Calculated properties

Formula, System, Method, Remark, Result
dissociation step *CH₂C(CH₂)NCCH₂ → *CH₂C(CH₂)N + *CH₂C on the Al-terminated (001) facet of theta-phase CuAl₂, -, rev-vdW-DF2, not checked against measurements; the surface itself rearranges, "reaction energy E_rxn, non-interacting separate adsorbates -0.61 eV"
dissociation of adsorbed cyclo[CCCH₂CH₂CCH(O)CH₂CH₂] into cyclo[CCCH₂CH₂CH(O)CCHCH₂]* and H* on Ir(211), -, RPBE//rev-vdW-DF2, not checked against measurements, "reaction energy E_rxn, non-interacting separate adsorbates -0.56 eV"
BH₃* dissociation into BH₂* + H* on the Ru(0001) surface at an acac coverage of 2.5 nm⁻², "1.59 nm² cell, acac: acetylacetonate", optB88-vdW//rev-vdW-DF2, not checked against measurements, "reaction energy E_rxn, non-interacting separate adsorbates 0.26 eV"
bare TiN(100) surface, "reaction Ru(dmbd)(CO)3 → Ru(dmbd)(CO)2* + CO* (Ru(dmbd)(CO)3 = tricarbonyl(2,3-dimethylbutadiene)ruthenium) at a full inhibitor layer of acetic acid (bound by AcOH → C2H3O2* + ½ H2; 5.6 per nm²), less one molecule per cell,, 1.78 nm² supercell", r2SCAN+rVV10, not checked against measurements; its electronic state is in doubt, reaction energy from the separated reactants to the adsorbed products -0.07 eV